SevenNet-0 (machine-learned potential) predicts that orthorhombic HfTiVInC (Pmmm, no. 47) (remark: doubtful: the cell and its end members may not have kept one structure) has an energy of mixing from HfTi2InC and HfV2InC in the P4/mmm structure of -11.94 meV/atom.